Calculated properties

r2SCAN meta-GGA run on monoclinic Pt3Sb2Se2 (C2/m, #12) finished: atomic volume = 22 Å³/atom
r2SCAN meta-GGA run on Hg2OI (C2/c) finished: O p character of the valence band edge = 18 %
r2SCAN+rVV10 run on monoclinic AgI8Br (C2, #5) finished: atomic volume = 38 Å³/atom
DFT (PBE) run on tetragonal BaCuSF (P4/nmm, #129) finished: atomic volume = 19 Å³/atom
r2SCAN+rVV10 run on LaAuO2(SeO4) (P-1) finished: atomic volume = 15 Å³/atom
r2SCAN meta-GGA run on monoclinic LiMnF4 (P2/c, #13) finished: ρ = 3.58 g/cm³, decomposition energy ΔEd (compound minus competing phases) = 16 meV/atom, cohesive energy = 4.35 eV per atom
r2SCAN+U+rVV10 run on orthorhombic CrO (Cccm, #66) finished: total magnetic moment per atom = 0.0 Bohr magnetons per atom
r2SCAN meta-GGA run on tetragonal Cs2LiLaBi2 (P42/nmc, #137) finished: total magnetic moment per atom = 0.0 Bohr magnetons per atom
r2SCAN meta-GGA run on CsTaS3 (Cmc21), no spin finished: ρ = 4.40 g/cm³, cohesive energy = 4.87 eV per atom
optB86b-vdW run on orthorhombic RbSbSe (Pnma, #62) finished: ρ = 4.37 g/cm³, decomposition energy ΔEd (compound minus competing phases) = 119 meV/atom
HSE06 hybrid DFT run on tetragonal Ba4As2O (I4mm, #107) finished: atomic volume = 33 Å³/atom
r2SCAN+U run on monoclinic Li2NiPtO4 (P2/m, #10) finished: total magnetic moment per atom = 0.0 Bohr magnetons per atom
r2SCAN meta-GGA run on elpasolite Cs2NaScF6 (Fm-3m, #225) finished: atomic volume = 17 Å³/atom
r2SCAN+U run on rhombohedral MnTcO3 (R32, #155) finished: ρ = 5.93 g/cm³
r2SCAN+U run on triclinic Cu3V2F12 (P-1, #2) finished: ΔEf = -2.4 eV per atom
r2SCAN meta-GGA run on cubic CsAlF3 (Fm-3m, #225) finished: computed smallest valence-to-conduction band separation at the same k-point = 4.58 eV